First-principles data

formula; symmetry; system; functional; result
scandium aluminum boride ScAl2B6; P6/mmm, #191; (10-12) surface plane; r²SCAN; surface energy 1.99 J m-2
zirconium titanium indium nitride ZrTiInN; P-3m1, #164; -; r²SCAN; "rigidity modulus 94 GPa; Young's modulus of elasticity 231 GPa"